Calculated properties

Formula & System & Theory & Remark & Zinc-67 quadrupolar coupling C_Q [MHz] \\
\hline
amorphous InGaZnO4 (cooled at 270 K/ps) & Zn atom (bonded to 3 O and 1 H; to 4 O without the defect; 1.78 Å from the defect) at an O vacancy holding two H (charge 0; as two H on metals; the missing O was bonded to 1 In, 1 Ga and 2 Zn; nearest metals Ga at 1.8 Å, Zn at 2.0 Å, In at 2.2 Å, Zn at 2.3 Å and In at 3.6 Å) & HSE06 on r2SCAN geometries & such values missed their lab check; a learned potential made the glass & 20.4 \\